MgCdTe2 in Cm, (010) surface, 9.2 Å film; PET-OMAD-S+D3(BJ) (machine-learned potential); specific surface energy: 0.50 J/m2
Ag3NaK2C6N6 in P-31m, B dopant on a C site, 1 in 12; HSE06 hybrid DFT; ΔE_sub: 2.63 eV